wurtz-kesterite Li₂ZnSnS₄
functional: G0W0 from r2SCAN
computed excess of the least direct gap over the band gap by G0W0, before the exciton: 0.00 eV

AlGeSe (R-3m)
functional: G0W0 from r2SCAN
computed excess of the least direct gap over the band gap by G0W0, before the exciton: 0.03 eV

chalcopyrite CdSiAs₂
functional: G0W0 from r2SCAN
computed excess of the least direct gap over the band gap by G0W0, before the exciton: 0.00 eV

ZnAlPS (R3m)
functional: G0W0 from r2SCAN
computed excess of the least direct gap over the band gap by G0W0, before the exciton: 0.00 eV

Ca3N2 (R-3c)
functional: G0W0 from r2SCAN
computed excess of the least direct gap over the band gap by G0W0, before the exciton: 0.08 eV

LiBS₃ (Pnma, no. 62)
functional: G0W0 from r2SCAN
computed excess of the least direct gap over the band gap by G0W0, before the exciton: 0.20 eV